Calculations on the (110) surface of Heusler MnNi2Sn (space group Fm-3m) (4.2 Å film) with r²SCAN yield a workfunction of 4.41 eV. With PBE+D3(BJ), we obtain for ordered MoS₀.₇₅Te₁.₂₅ (space group Pm) a lattice constant a of 6.081 Å, a unit-cell parameter b of 3.337 Å, a c-axis length of 12.80 Å, a density of 7.148 g/cm^3, a ⟨d_NN⟩ of 2.559 Å and a β (conventional cell) of 91.92 deg. Calculations on NbWTe4 (space group P-6m2) with rev-vdW-DF2 (remark: doubtful) yield a density of electronic states g(E) within roughly 0.4 eV on either side of the Fermi level of 0.468 states/eV per atom. Calculations on a neutral Nb-on-Ta antisite in ordered Ta₀.₅Nb₀.₅C (space group R-3m) (periodic cell with 28 atoms) with GGA-PBE yield a density of electronic states g(E) within roughly 0.4 eV on either side of the Fermi level of 0.335 states/eV per atom. With GGA-PBEsol, we obtain for the (11-20) surface plane of PbSnSSe (space group R3m) (d_slab = 8.4 Å) an E_surf of 0.30 J/m^2. Calculations on the (001) surface plane of α-PbO2-type germanium oxide (d_slab = 9.7 Å) with GGA-PBE yield a ⟨d_NN⟩ of 1.811 Å, a slab thickness between the outermost nuclei of 9.286 Å and a smallest interatomic separation of 1.756 Å. Calculations on Pb₂Bi₂Te₅ (space group Cm) with GGA-PBEsol yield an atomic volume of 34.8 Å³/atom. With GGA-PBE, we obtain for the (11-20) surface plane of PbSnSTe (space group R3m) (d_slab = 6.6 Å) an E_surf of 0.33 J/m^2. With PET-OMat-S (machine-learned potential), we obtain for MgZn₃Si₄N₈ (space group P1) a formation energy of -0.94 eV atom⁻¹. With GGA-PBEsol, we obtain for a neutral C vacancy in Na₄CaCS (space group P-6m2) (periodic cell with 28 atoms) (remark: doubtful) a density of electronic states g(E) within roughly 0.4 eV on either side of the Fermi level of 0.244 states/eV per atom. With r²SCAN, we obtain for a sheet of PdPtSTe (space group R3m) (2 layers) a density of electronic states g(E) within roughly 0.2 eV on either side of the Fermi level of 0.511 states/eV per atom. With GGA-PBE, we obtain for the (110) surface plane of LiH (lithium hydride) (space group Fm-3m) (d_slab = 8.5 Å) a slab thickness between the outermost nuclei of 7.006 Å and a smallest interatomic separation of 1.875 Å.